With BEEF-vdW, we obtain for a (111) film of Al3Ti (approximately 11 Å thick, with Pt on the outermost Al sites) a density of states within about 0.2 eV of the Fermi level of 0.709 states/eV per atom.
With HSEsol, we obtain for a (001)-oriented surface of Rh3Sr2Sb4 in Fmmm (film thickness 19.9 Å) a calculated band gap of 0.00 eV.
With DFT-HSE06, we obtain for a (11-20)-oriented surface of ordered Ba0.5Ca0.5As in P-6m2 (film thickness 7.1 Å) (remark: doubtful: the cells may differ in a second way, such as a distortion that only some of them made, so their differences needn't come from the stated change) a calculated band gap of 0.00 eV.
With DFT-r2SCAN, we obtain for a (100)-oriented surface of PdTa in P4/nmm (film thickness 8.2 Å) a mean distance to the nearest neighbour of 2.669 Å, a distance between the film's outermost nuclei of 6.537 Å and a shortest distance between two atoms of 2.636 Å.
Calculations on a (11-20)-oriented surface of InNb4C2Se in P-6m2 (film thickness 6.5 Å) with DFT-HSE06 yield a work function of 3.88 eV.
With DFT-HSE06, we obtain for a (001)-oriented surface of WCuO4 in P2_1/c (film thickness 5.3 Å) (remark: not the ground state) a mean distance to the nearest neighbour of 1.794 Å, a distance between the film's outermost nuclei of 5.313 Å and a shortest distance between two atoms of 1.768 Å.
With DFT-r2SCAN, we obtain for Pb substituting for Si in Ti3C2Si in P63/mmc (1 in 8) a substitution energy of 1.10 eV.
Calculations on P-site Cl (Cl_P) in V3P in Pm-3n (site fraction 1/8) with GAM yield a density of states within about 0.4 eV of the Fermi level of 0.643 states/eV per atom.